DFT results

We ran DFT (r2SCAN) on tetragonal PtZn₃ (space group P4/mmm) and found that its density of states N(E) averaged over approximately EF ± 0.2 eV is 0.264 states/eV per atom, its average Fermi velocity is 9.080 10⁵ m/s, its isotropically averaged Drude plasma energy is 7.777 eV, its basal-plane Drude plasma energy ħω_p is 7.268 eV, its Drude plasma frequency for light polarized along c is 8.707 eV and its orientation-averaged ρλ product is 9.496 10⁻¹⁶ Ω m².

When orthorhombic Ta₄AgPd₅ (space group Cmmm) is calculated with DFT (r2SCAN), the density of states N(E) averaged over approximately EF ± 0.2 eV is 0.592 states/eV per atom.

We ran HSEsol on triclinic InSeH (space group P1̄) (constrained to the AuSeH lattice) and found that its density of states N(E) averaged over approximately EF ± 0.2 eV is 0.253 states/eV per atom.

We ran DFT (r2SCAN) on rocksalt HfC (space group Fm3̄m) and found that its density of states N(E) averaged over approximately EF ± 0.2 eV is 0.120 states/eV per atom, its isotropically averaged Drude plasma energy is 3.670 eV and its orientation-averaged ρλ product is 27.97 10⁻¹⁶ Ω m².

When rhombohedral NbV₂C₂ (space group R3̄m) is calculated with DFT (LDA), the density of states N(E) averaged over approximately EF ± 0.2 eV is 0.512 states/eV per atom.

When orthorhombic TaHfSi (space group Fmmm) (constrained to the TaNbSi lattice) is calculated with DFT (r2SCAN), the density of states N(E) averaged over approximately EF ± 0.2 eV is 0.471 states/eV per atom, the isotropically averaged Drude plasma energy is 4.229 eV and the orientation-averaged ρλ product is 14.16 10⁻¹⁶ Ω m².

When cubic LiAgZnIn (space group F4̄3m) is calculated with DFT (r2SCAN), the density of states N(E) averaged over approximately EF ± 0.2 eV is 0.241 states/eV per atom and the average Fermi velocity is 13.09 10⁵ m/s.

We ran DFT (LDA) on tetragonal V₃Si₂ (space group P4/mbm) and found that its density of states N(E) averaged over approximately EF ± 0.2 eV is 0.902 states/eV per atom.